Simulation summary

With r²SCAN, we obtain for LiSiBS4 in I-4 a mass per unit volume of 2.31 g/cm3, an energy relative to the most stable decomposition products of 17 meV atom⁻¹ and an atomisation energy per atom of 4.31 eV/atom. With r²SCAN+rVV10, we obtain for ScV$_{3}$O$_{9}$ in C2/c, no. 15 a mass per unit volume of 2.73 g/cm3, an energy relative to the most stable decomposition products of 21 meV atom⁻¹ and an atomisation energy per atom of 6.21 eV/atom.